1. cesium barium indium iodide (CsBaInI4) (P2_12_12_1, No. 19): DFT (r2SCAN) theoretical band gap E_g 3.35 eV
2. niobium oxide (NbO2) (I4_1/amd, No. 141): DFT (r2SCAN) net magnetization 0.00 μB per atom